Calculations on HfTiPtS6 [P3m1] with HSE06+D3 yield a lattice parameter along the a axis of 3.515 Å and a unit-cell parameter c of 17.18 Å.
Calculations on Ge substituting for Ga in NbPt9Ga2 [P4/mmm] (1 in 4) with r2SCAN yield a lattice parameter along the a axis of 3.952 Å, a unit-cell parameter c of 11.76 Å, a mean dopant-site bond length (CN = 12) of 2.806 Å and a ΔV_atom/V_atom of 0.661 %.
Calculations on substitutional Mo on the Al site (Mo_Al) in L12 TiAl₃ [Pm3̄m] (1 out of 24) with r2SCAN yield a lattice parameter along the a axis of 3.958 Å, a mean dopant-site bond length (CN = 12) of 2.772 Å and a ΔV_atom/V_atom of 0.171 %.
With r2SCAN, we obtain for substitutional Cu on the Pd site (Cu_Pd) in PdTeI [P4₂/mmc] (1 out of 8) a lattice parameter along the a axis of 7.960 Å, a unit-cell parameter c of 5.728 Å, a mean dopant-site bond length (CN = 6) of 2.777 Å and a ΔV_atom/V_atom of -0.011 %.